DFT results

PBEsol gives IrGeP in No. 31 (remark: without LO-TO splitting) a highest optical phonon frequency at Γ of 461 cm⁻¹.
PBEsol predicts that Pt4PdCu4 in No. 139 (remark: without LO-TO splitting) has a highest optical phonon frequency at Γ of 218 cm⁻¹.
PET-OMat-S (machine-learned potential) gives V4WIr5 in No. 123 (remark: without LO-TO splitting) a highest optical phonon frequency at Γ of 292 cm⁻¹.
PBEsol gives Sc5SbSe4 in No. 71 (remark: without LO-TO splitting) a highest optical phonon frequency at Γ of 299 cm⁻¹.
SevenNet-0 (machine-learned potential) gives Ti5MnPt6 in No. 71 (remark: without LO-TO splitting) a highest optical phonon frequency at Γ of 215 cm⁻¹.
PET-MAD-S 1.6 (machine-learned potential) gives Sr2PtZn in No. 38 (remark: without LO-TO splitting) a highest optical phonon frequency at Γ of 178 cm⁻¹.
SevenNet-0 (machine-learned potential) gives Sc5S2 in C2/c (remark: without LO-TO splitting) a highest optical phonon frequency at Γ of 300 cm⁻¹.
PET-MAD-S 1.6 (machine-learned potential) predicts that Sc4ZrN4 in No. 87 (remark: without LO-TO splitting) has a highest optical phonon frequency at Γ of 571 cm⁻¹.
PBEsol predicts that TaNbMoP3 in No. 38 (remark: without LO-TO splitting) has a highest optical phonon frequency at Γ of 417 cm⁻¹.
PBEsol predicts that AuInBi in No. 186 (remark: without LO-TO splitting) has a highest optical phonon frequency at Γ of 125 cm⁻¹.
PBEsol predicts that WCr5 in No. 12 (remark: without LO-TO splitting) has a highest optical phonon frequency at Γ of 356 cm⁻¹.
MACE-MPA-0 (machine-learned potential) gives Ta2Ni3 in No. 129 (remark: without LO-TO splitting) a highest optical phonon frequency at Γ of 203 cm⁻¹.
rVV10 predicts that LiScI4 in C2/m (remark: without LO-TO splitting) has a highest optical phonon frequency at Γ of 262 cm⁻¹.
MACE-MPA-0 (machine-learned potential) gives Mg2Ir3Zn3 in No. 38 (remark: without LO-TO splitting) a highest optical phonon frequency at Γ of 320 cm⁻¹.
PET-OMat-S (machine-learned potential) gives Nb6C5N in No. 162 (remark: without LO-TO splitting) a highest optical phonon frequency at Γ of 698 cm⁻¹.
MEAM (force field) predicts that Fe3Co2Ni7 in C2 (remark: without LO-TO splitting) has a highest optical phonon frequency at Γ of 309 cm⁻¹.
PET-OMat-S (machine-learned potential) predicts that Ta2W4Mo in No. 8 (remark: without LO-TO splitting) has a highest optical phonon frequency at Γ of 219 cm⁻¹.
PBEsol gives Mg3RhPt2In3 in P-62m (remark: without LO-TO splitting) a highest optical phonon frequency at Γ of 254 cm⁻¹.
PBEsol predicts that ScZr4Co5 in No. 123 (remark: without LO-TO splitting) has a highest optical phonon frequency at Γ of 268 cm⁻¹.
MACE-MPA-0 (machine-learned potential) gives Ni2AuGa in No. 51 (remark: without LO-TO splitting) a highest optical phonon frequency at Γ of 217 cm⁻¹.
PBEsol predicts that YRuZn2 in No. 139 (remark: without LO-TO splitting) has a highest optical phonon frequency at Γ of 241 cm⁻¹.
PBEsol gives Mg2SeTe in No. 123 (remark: without LO-TO splitting) a highest optical phonon frequency at Γ of 245 cm⁻¹.
PBEsol gives SrRh2Al2 in No. 129 (remark: without LO-TO splitting) a highest optical phonon frequency at Γ of 338 cm⁻¹.
PBEsol predicts that SrPtAuSn2 in No. 129 (remark: without LO-TO splitting) has a highest optical phonon frequency at Γ of 187 cm⁻¹.
PBEsol gives CaMgAgGa in F-43m (remark: without LO-TO splitting) a highest optical phonon frequency at Γ of 220 cm⁻¹.
PBEsol predicts that Zr2Ru3PdSi3 in No. 38 (remark: without LO-TO splitting) has a highest optical phonon frequency at Γ of 407 cm⁻¹.
PBEsol gives YScIrZn in No. 216 (remark: without LO-TO splitting) a highest optical phonon frequency at Γ of 215 cm⁻¹.
PET-MAD-S 1.6 (machine-learned potential) predicts that SrPd2GaSi in P4/nmm (remark: without LO-TO splitting) has a highest optical phonon frequency at Γ of 305 cm⁻¹.
MACE-MPA-0 (machine-learned potential) predicts that WMo10 in C2/m (remark: without LO-TO splitting) has a highest optical phonon frequency at Γ of 248 cm⁻¹.
PBEsol gives HgZn4S3Te2 in No. 8 (remark: without LO-TO splitting) a highest optical phonon frequency at Γ of 319 cm⁻¹.
PBEsol predicts that FeCoPtNi in No. 119 (remark: without LO-TO splitting) has a highest optical phonon frequency at Γ of 243 cm⁻¹.
PBEsol predicts that AgCd2AlSe4 in No. 121 (remark: without LO-TO splitting) has a highest optical phonon frequency at Γ of 341 cm⁻¹.